First-principles data

fluorinated rutile SnO2(110) (9.3 F/nm²), reaction Sn* + 4 F* + 3 Sn(acac)2(g) → Sn vacancy + SnF(acac)3(g) + 3 SnF(acac)(g) at a top Sn atom (originally bonded to 5 O and 1 F), surface area of 1.29 nm² per cell; ωB97M-V//r²SCAN+rVV10 (remark: r2SCAN+rVV10 missed its lab check on which materials etch; sensitive to the slab's thickness); overall reaction energy per atom removed 5.09 eV
a free-standing (011) film of 4 cation layers cut from polar orthorhombic (Pca21) ZrO2, polar axis c, with 1 × (F⁻ added on the positive face and O replaced by F on the negative face) per 38 Å² cell; r²SCAN+rVV10 (remark: not checked against measurements); mean cation Bader charge in cation layer 1 (counted from the polarization's positive face) 2.65 e; mean cation Bader charge in cation layer 2 (counted from the polarization's positive face) 2.65 e; mean cation Bader charge in cation layer 3 (counted from the polarization's positive face) 2.68 e; mean cation Bader charge in cation layer 4 (counted from the polarization's positive face) 2.62 e
dissociation of WCl5* into WCl4* and Cl* on the Si-terminated (112) surface of tetragonal WSi2 precovered with 14.5 Si/nm², in-plane cell area 1.24 nm²; rev-vdW-DF2 (remark: this method missed its lab check on clean surfaces' barriers; the surface itself rearranges; an adsorbed state may be short-lived; the search may have missed a lower arrangement of the layer); reverse activation barrier from the separately adsorbed products 1.03 eV
iodine adatom on the (110) face of NiAl with both aluminum and nickel in the terminating layer; r²SCAN+rVV10//rev-vdW-DF2 (remark: the same calculation in rev-vdW-DF2 missed its lab check); adsorption energy (negative if bound) -2.90 eV; formation energy (against HI(g) and H2(g)) -1.81 eV
bare W(110), reaction Mo(cht)(CO)3 → Mo(cht)(CO)2* + CO* (Mo(cht)(CO)3 = tricarbonyl(cycloheptatriene)molybdenum) at a full inhibitor layer of bis(dimethylamino)dimethylsilane (bound by SiMe2(NMe2)2 → SiC4H12N* + C2H6N*; 1.3 per nm²), 1.48 nm² cell; rev-vdW-DF2//r²SCAN+rVV10 (remark: not checked against measurements; a spectator ligand has slipped on or left its metal; the inhibitors move aside, over an unknown barrier); reaction energy (from the separated reactants to the adsorbed products) -2.06 eV
GaN (P63mc, hexagonal), (0001) I2 intrinsic stacking fault; PBEsol on r²SCAN geometries; step in an electron's potential energy across the fault (going towards the cation face) -0.179 eV
InAs (F-43m), O on As's site at the intrinsic stacking fault on (111), charge +1; HSE06 on r²SCAN geometries (VASP) (remark: not checked against measurements; uncertain by about 0.005 eV from the potential step across the fault); segregation energy (on the site nearest the fault plane, negative if bound, from the side of the polar fault on which the guest's energy is lower) -0.011 eV; segregation energy (on the lowest site near the fault, negative if bound, from the side of the polar fault on which the guest's energy is lower) -0.025 eV
the reaction AlF2* → AlF* + F* on Mo(110); r²SCAN+rVV10//rev-vdW-DF2 (remark: this method puts whole depositions too far uphill); reaction energy (each species adsorbed separately) 0.11 eV
dissociation of adsorbed CH3NH2 into adsorbed CH2NH2 and H on Ru(10-15); harmonic transition-state theory on RPBE//rev-vdW-DF2; log10 of the forward rate constant in s⁻¹ (200 °C) 6.0; log10 of the forward rate constant in s⁻¹ (300 °C) 7.0; log10 of the forward rate constant in s⁻¹ (400 °C) 7.7; log10 of the backward rate constant in s⁻¹ (300 °C, per site at unit coverages) 4.1; log10 of the reaction probability per collision from the gas (300 °C) -2.3
Si, pair made of antimony on a lattice site and interstitial chlorine (Sb_Si–Cl_i), total magnetic moment 1 μB for q = +1 and 0 μB for q = 0, metastable configuration at q = 0; DD-r²SCAN (remark: one charge is never the lowest (negative U); the pair isn't bound at some charges); mass-weighted displacement ΔQ between the charge states (+1/0) 6.76 amu^½ Å; largest displacement of an atom between the charge states (+1/0) 0.91 Å
non-crystalline Al2O3 layer over a non-crystalline InGaZnO4 underlayer, O atom (bonded to 3 Al at 1.77 to 1.97 Å; 4.0 Å into the amorphous Al2O3 from the interface) in a stack; r²SCAN ΔSCF on HSE06 geometries (remark: atoms' shifts narrowly missed their lab check; one small model of the interface; the band offset between the layers probably has the wrong sign); core-level O 1s binding-energy shift (relative to the mean line inside the amorphous InGaZnO4) 1.09 eV
Mo8P5 (Pm, monoclinic); r²SCAN+rVV10//rev-vdW-DF2 (remark: not checked against measurements); formation energy (from solid Mo and black phosphorus) -0.53 eV/atom
amorphous oxide with a metal composition of In:Ga:Zn = 1:2:1, O atom (bonded to 2 In and 1 Ga; 3.81 Å from the defect) (the higher in shift of 2 such) at an O vacancy holding two H (charge 0; as two H on metals; the missing O was bonded to 3 In; nearest metals In at 2.1 Å, In at 2.1 Å, In at 2.1 Å, Ga at 3.2 Å and Zn at 3.7 Å); r2SCAN (remark: not checked against measurements; a learned potential made the glass; with the core hole its sign may differ); initial-state O 1s binding-energy shift (relative to its element's mean in the defect-free film) -0.15 eV; initial-state O 1s binding-energy shift (relative to the same atom without the defect) 0.12 eV
clean CoSi2(111) surface with Si–Co–Si trilayer termination, N atom (in C2H6N; bonded to 2 C, and to Si of the surface) of reacted Sn(NMe2)4 (split into C6H18N3Sn (on Co and Si) and C2H6N (on Si)), at a coverage of 0.91/nm²; PBEsol ΔSCF on r²SCAN+rVV10 geometries (remark: not checked against measurements; other products may be lower); core-level N 1s binding-energy shift (relative to N bonded to 2 C and Sn in gaseous Sn(NMe2)4, after adding the adsorbate-free surface's work function) -0.22 eV
ZrSiO4 (I41/amd, tetragonal), interstitial copper (Cu_i), optimal growth conditions for doping, Cu at 0 eV on a chemical-potential scale where the pure element is 0; r²SCAN with HSE06 band edges + a polaron self-interaction correction (remark: a lower state may be missing; not checked against measurements); formation energy with Fermi level at valence band top (charge 0) 4.95 eV
solid-state Mg(C6H13N)(C5H5)2 whose C6H13N unit is written NC1CCCCC1 in SMILES, molecular crystal, SG P21/c, 8 f.u./primitive cell; rev-vdW-DF2; density 1.170 g/cm³; lattice constant along the unique axis 19.212 Å